{"formula": "Al", "sg": "Fm-3m, #225", "case": "atomic hydrogen adsorbed on the (111) surface, unreconstructed, with the B step (close-packed, with a triangular microfacet), on the vicinal (332) surface with terraces 13.1 Å wide, one H per 8.5 Å of step, with H at the step, bonded to 1 Al of the terrace and 1 Al of the step's edge", "xc": "DFT-PBEsol", "z − z(unrelaxed step edge) [Å]": -0.92, "Δx from the unrelaxed step edge (+x towards the lower terrace) [Å]": 1.89, "shortest H-Al interatomic distance [Å]": 1.87}